Simulation summary

Q: What does r2SCAN give for recoil-free γ-ray resonance absorption by iridium-193 in Li3Ir2Ga3 (R3m)?
A: The mean isomer shift against Ir metal is 0.63 mm/s.

Task: estimate the r2SCAN result for recoil-free γ-ray resonance absorption by iridium-193 in CrRu3Ir12 (P4/mmm).
Answer: mean isomer shift against Ir metal 0.47 mm/s

Task: estimate the r2SCAN result for recoil-free γ-ray resonance absorption by iridium-193 in Ba6Ca2RuIr3O18 (Cm).
Answer: mean isomer shift against Ir metal 0.13 mm/s

Q: What does r2SCAN give for recoil-free γ-ray resonance absorption by iridium-193 in NbIrIn (P-62m)?
A: The mean isomer shift against Ir metal is 0.08 mm/s.